Ba6PtIn2O (space group Fm-3m); r2SCAN meta-GGA; 5p orbital population per In atom (occupied states): 3.1; barycentre of the filled part of the In 5p band referenced to the Fermi energy: -0.66 eV; 2p orbital population per O atom (occupied states): 5.3; barycentre of the filled part of the O 2p band referenced to the Fermi energy: -4.12 eV
potassium manganese antimonide (KMnSb) (space group #129); r2SCAN+rVV10; 5p orbital population per Sb atom (occupied states): 4.6; band center ε_5p − E_VBM of occupied Sb states: -1.94 eV
zinc antimonide (ZnSb) (space group #14); r2SCAN+rVV10; 3d orbital population per Zn atom (occupied states): 10; band center ε_3d − E_VBM of occupied Zn states: -7.48 eV; 5s orbital population per Sb atom (occupied states): 1.8; band center ε_5s − E_VBM of occupied Sb states: -9.47 eV; 5p orbital population per Sb atom (occupied states): 4.0; band center ε_5p − E_VBM of occupied Sb states: -2.84 eV
Cs2Cd2O3 (space group P21/c); r2SCAN meta-GGA; 5p orbital population per Cs atom (occupied states): 5.9; band center ε_5p − E_VBM of occupied Cs states: -7.73 eV; 4d orbital population per Cd atom (occupied states): 9.9; band center ε_4d − E_VBM of occupied Cd states: -6.96 eV; 2p orbital population per O atom (occupied states): 5.3; band center ε_2p − E_VBM of occupied O states: -1.31 eV